Calculated properties

formula & symmetry & method & result \\
\hline
Ti$_2$Ni$_2$Au & P4/mbm & r²SCAN & shear modulus 78.4 GPa; elastic modulus 205 GPa; negative ratio of transverse to axial strain 0.31; D$_{calc}$ 9.78 g/cm^3; bulk modulus B 178 GPa; universal elastic anisotropy (A$_U$) 0.09 \\
Sr$_8$AuBi$_5$ & I$\bar{4}$ & r²SCAN+rVV10 & VB1–VB2 splitting 0.00 eV \\
Li$_2$NiGaO$_4$ & P2/m & r²SCAN+U & local magnetic moment on Ni 0.99 Bohr magnetons \\
K$_3$Tl$_3$GeBr$_8$ & R$\bar{3}$m & r²SCAN+rVV10 & n-type DOS effective mass 1.5 m_0; effective DOS N$_c$ (T = 300 K) 4.5e+19 cm^-3; energy separation between the two lowest conduction bands 0.38 eV; hole effective mass 6.8 m_0; DOS effective mass m*$_{DOS}$ (holes) 12 m_0; VB effective density of states at room temperature 1e+21 cm^-3 \\
ScIrGe & P4/nmm & r²SCAN & Sc-3d N(E$_F$) per eV per Sc atom 0.49; Ir-5d N(E$_F$) per eV per Ir atom 0.15; Ge-4s N(E$_F$) per eV per Ge atom 0.004; Ge-4p N(E$_F$) per eV per Ge atom 0.19 \\
RbTlSe$_3$ & Cmc2$_1$ & HSE06 & calculated minimum direct band gap 1.23 eV; calculated electronic band gap E$_g$ with SOC included 1.19 eV; calculated E$_g$^dir (with SOC) 1.20 eV \\
MgZr$_6$Rh$_5$ & Immm & r²SCAN & reflectivity (450 nm) 41 %; reflectivity (550 nm) 50 %; reflectivity (633 nm) 54 %; reflectivity (650 nm) 55 % \\
Na$_6$Mn$_2$V$_4$O$_{15}$ & P2/c & r²SCAN+U & local magnetic moment on Mn 4.17 Bohr magnetons \\
Ta$_4$FeP & P4/mcc & r²SCAN & maximum spin moment within an atomic sphere 1.39 Bohr magnetons \\
O$_2$F & Cm & r²SCAN+rVV10 & m$_e$* at 5° from [101] 0.77 m_0; m$_e$* at 17° from [10$\bar{1}$] 6.2 m_0 \\
CaCrCuAs$_2$ & I$\bar{4}$m2 & r²SCAN & principal EFG component V$_{zz}$ at the As site -6.54 ×10²¹ V/m²; asymmetry parameter η of the As EFG tensor 0.19; unsigned quadrupole coupling constant (QCC) of As 49.2 MHz; highest zero-field quadrupole resonance frequency of the As nuclei 24.7 MHz \\
Sc$_8$O$_3$N$_5$ & R$\bar{3}$m & r²SCAN & real dielectric function ε$_1$(633 nm) -2.1; imaginary dielectric function ε$_2$(633 nm) 1.0 \\